Computed values

formula  symmetry  case  method  average outward movement of the atoms coordinating the defect site [angstrom]  max. displacement of host atoms [angstrom]
Zn₂GeSiN₄  Pc  neutral N vacancy (site 2 of 4), supercell size: 32 atoms  PBE  -0.038  0.168
ZrN  P6₃/mmc  neutral Zr vacancy, supercell size: 36 atoms  LDA  0.105  0.108
TaNbO₅  Pm  neutral Ta vacancy, supercell size: 28 atoms  PBE  0.132  0.588
Hf₂Ge  I4/mcm  neutral Hf vacancy, supercell size: 24 atoms  PBEsol  -0.005  0.173
GeSb₂Se₄  R-3m  neutral Ge antisite on the Sb site, +1.5% biaxial strain in the (0001) plane of the ordered structure, 28-atom supercell  PBEsol  -0.184  0.311
BiSb₅Te₉  P1  neutral Bi antisite on the Sb site (site 4 of 5), supercell size: 30 atoms  r2SCAN+D3(BJ)  0.053  0.086
Rb₃KH₂F₂  I4/mmm  neutral Rb vacancy (next to 4 F and 2 H), supercell size: 32 atoms  r²SCAN  0.162  0.239
CoNiSi₄  R-3m  neutral Si antisite on the Ni site, supercell size: 24 atoms  PBEsol  0.094  0.096
tetragonal YC₂  -  neutral C vacancy, supercell size: 24 atoms  r²SCAN  -0.504  0.504
monoclinic ZrO₂  -  neutral Zr vacancy, supercell size: 24 atoms  PBEsol  0.219  0.751
pyrochlore La₂Sn₂O₇  -  neutral O vacancy (next to 4 La), supercell size: 44 atoms  r²SCAN  -0.005  0.023
GeSiO₄  P2₁  neutral O vacancy (site 3 of 4), supercell size: 24 atoms  PBEsol  -0.284  0.516
Ga6N3P2As  P1  neutral Ga vacancy (site 5 of 6), 24-atom cell  PBEsol  -0.083  1.986
TiMoN₂  P-6m2  neutral N vacancy, supercell size: 36 atoms  LDA  0.011  0.048
ZrSi2  Fddd  neutral Zr vacancy, 36-atom cell  PBE  -0.022  0.150
GaNbC₂  P6₃mc  neutral C vacancy (next to 1 Ga and 3 Nb), supercell size: 32 atoms  PBE  -0.008  0.166
In₅GaN₆  P3m1  neutral N vacancy (site 2 of 6), supercell size: 36 atoms  PBE  -0.065  0.098
perovskite KZnF3  Pm-3m  neutral Zn vacancy, 35-atom cell  r²SCAN  0.207  0.233
ScPb2TaO6  Amm2  neutral O vacancy (next to 2 Sc), 30-atom cell  PBEsol  0.086  0.165
HfTaSe₃Te  Pm  neutral Hf vacancy (next to 3 Se and 3 Te), supercell size: 24 atoms  r2SCAN+D3(BJ)  -0.049  0.334
HfTi₂N₃  I4/mmm  neutral Hf antisite on the Ti site, supercell size: 30 atoms  PBE  0.024  0.043
HfZrO₄  Pmmn  neutral Hf vacancy, supercell size: 48 atoms  PBEsol  0.214  0.254
WSTe  P-6m2  neutral Te vacancy, supercell size: 24 atoms  PBE+D3(BJ)  -0.145  0.194
Y2Sc3N5  R-3m  neutral N vacancy (site 2 of 3), 30-atom cell  PBEsol  0.104  0.132